[HSEsol] Li1 Na1 Nb1 O6 Ta1 in C2 (remark: doubtful: it includes the strain energy of another functional's geometry): energy of mixing from Li2TaNbO6 and Na2TaNbO6 in the C2 structure = -1.672 meV/atom